Simulation summary

Ac3ScRh2O9 in P-3m1 by DFT-r2SCAN => effective mass of electrons in the (001) plane 0.68 m0, electron effective mass along the c axis 0.67 m0